Compound & Space group & Functional & Remark & Result \\
\hline
tetragonal Pb2TiRuO6 & P4/mmm, no. 123 & r2SCAN & - & DOS near E_F (about ±0.2 eV) 0.372 states/eV per atom \\
tetragonal Ca3Mg2 & P4/mbm, no. 127 & SevenNet-l3i5 (machine-learned potential) & doubtful: it relaxed to a cell whose proportions differ from the given one's by over 8% & formation enthalpy -0.03 eV atom⁻¹ \\